Computed values

compound	space group	method	zz component of the Ca electric-field-gradient tensor in its principal axis system [×10²¹ V/m²]	asymmetry parameter of the electric field gradient at Ca	size of the Ca NMR quadrupolar coupling C_Q [MHz]	highest-frequency Ca NQR line [MHz]
Ca2Ni3PtAs4	P-4m2	r²SCAN	-0.12	0.78	0.121	0.024